Calculated properties

Crystal, Case, Theory, Remark, Result
the reaction SiN(CH3)2* → N(CH3)2* + Si* on Mo(111), -, RPBE//rev-vdW-DF2, not checked against measurements, reaction energy (each species adsorbed separately) -0.22 eV
the reaction CH3OH* + F* → CH3O* + HF* on Ru(0001), -, rev-vdW-DF2, not checked against measurements, reaction energy (each species adsorbed separately) 0.10 eV
bond scission of adsorbed WOBr that gives WBr* and O* on tungsten (110), -, rev-vdW-DF2, this method puts whole depositions too far uphill, reaction energy (each species adsorbed separately) 0.12 eV
a-Ta2O5 with a surface OH coverage of 4.7 per nm², "reaction AcOH → OAc* + H* (by O-H scission; AcOH = acetic acid), 1.27 nm² cell", ωB97M-V//r²SCAN+rVV10, not checked against measurements; one patch of a glass that a learned potential made; the slab has a lower form, reaction energy (from the separated reactants to the adsorbed products) -1.21 eV
a-HfO2 with a surface OH coverage of 6.7 per nm², "reaction Hf(NMe2)4 → Hf(NMe2)3* + NMe2* (Hf(NMe2)4 = tetrakis(dimethylamido)hafnium), 1.19 nm² cell", ωB97M-V//r²SCAN+rVV10, not checked against measurements; one patch of a glass that a learned potential made, reaction energy (from the separated reactants to the adsorbed products) -1.49 eV
the reaction TaCpN* → TaN* + (Cp)* on N-terminated ε-TaN(10-11), -, r²SCAN+rVV10//rev-vdW-DF2, this method puts whole depositions too far uphill, reaction energy (each species adsorbed separately) 0.65 eV
surface step cyclo[CH(SiI2)CHCHCHCH]* → cyclo[CH(SiI)CHCHCHCH]* + I* on the Si-terminated C54-TiSi2(111) surface, -, optB88-vdW//rev-vdW-DF2, not checked against measurements, reaction energy (each species adsorbed separately) -0.06 eV
amorphous InGaZnO4 surface with 6.9 OH nm⁻², "etch step *Ga + *OH + HF(g) + HF(g) → *Ga-F + HF(g) + H2O(g) (HF turning OH into H2O, with a second HF as the proton's relay, with its F going to Ga), 1.16 nm² cell", RPBE//r²SCAN+rVV10, "not checked against measurements; one patch of a glass that a learned potential made; the surface is metastable, as it has a lower form", "reaction energy (from the separated reactants to the separated products) -0.53 eV; reaction energy (from the separated reactants to the separated products, at the best site found) -0.43 eV"
the reaction Ti(NH)I4* → Ti(HI)NI3* on N/Ti-terminated TiN(100), -, rev-vdW-DF2, this method puts whole depositions too far uphill, reaction energy (each species adsorbed separately) 1.25 eV
the reaction SiFI3* → SiFI2* + I* on Si-terminated tetragonal MoSi2(112), -, optB88-vdW//rev-vdW-DF2, not checked against measurements; an adsorbate has partly split, reaction energy (each species adsorbed separately) -0.41 eV
"surface reaction SiH3SiH2(a) → SiH3(a) + SiH2(a) over Ni-terminated Ni2Si(100) (δ phase, axes b < a < c)", -, r²SCAN+rVV10//rev-vdW-DF2, not checked against measurements; a bond is so stretched that an adsorbate may be little more than its pieces, reaction energy (each species adsorbed separately) -0.50 eV
Si0.5Ge0.5(100)-(2×1) with its dimer atoms each bearing one H, "etch step H(g) → H (on its neighbour Si), with the surface's Ge-Si parted (the first reaction of H• near the Ge-Si back bond of (*Si)2GeH2; once the site has reacted with 1 H2), at a site where one Si atom starts bonded to Si at 2.36, Ge at 2.38, Ge at 2.39, Ge at 2.40 Å, 1.22 nm² cell", rev-vdW-DF2//r²SCAN+rVV10, not checked against measurements; its electronic state is in doubt; one random arrangement of the alloy, reaction energy (from the separated reactants to the product) -1.19 eV
RhCl(PF3)* dissociation into RhCl* and PF3* on Rh(211), -, RPBE//rev-vdW-DF2, this method puts whole depositions too far uphill, reaction energy (each species adsorbed separately) -0.29 eV
reaction Ir(acac)(CO)2* → Ir(CH3C(O)CC(CH3)O)(CO)2* + H* on Ir(111), acac: acetylacetonate, r²SCAN+rVV10//rev-vdW-DF2, this method puts whole depositions too far uphill, reaction energy (each species adsorbed separately) -0.32 eV
the reaction Al(CH3CH(CH2)CH3)3F* + TaF4* → Al(CH3CH(CH2)CH3)2F* + Ta(CH3CH(CH2)CH3)F4* on Al-terminated Al3Ta(110), -, rev-vdW-DF2, this method puts whole depositions too far uphill, reaction energy (each species adsorbed separately) -0.22 eV
fully H-covered 4H-SiC(0001) with one adatom on each top Si site, "reaction Si-H* + RuCp2 → Si-Ru(C5H5)* + CpH (RuCp2 = bis(cyclopentadienyl)ruthenium), 0.98 nm² cell", optB88-vdW//r²SCAN+rVV10, not checked against measurements; on the hexagonally stacked one of this polytype's two terraces; the gaseous product is hardly bound there, reaction energy (from the separated reactants to the adsorbed products) 1.96 eV